DFT (PBEsol) gives the strontium gallium phosphide SrGaP (space group No. 129) a ΔEf of -0.68 eV per atom.
PET-OMat-S (machine-learned potential) predicts that the Hf-Au compound HfAu (space group No. 129) has a ΔEf of -0.58 eV per atom.